Calculated properties

RPBE//rev-vdW-DF2 run on O2(ads) → 2 O(ads) on acac-covered Ru(0001) (2.5 ligands nm⁻²), 1.59 nm² cell, acac: acetylacetonate (remark: the barrier may be far too high, as the top wasn't joined to the reactant; no saddle, as the path falls straight to the products; the top lies below the separated reactants or products) finished: proposed-path peak energy vs. separately adsorbed products = 3.72 eV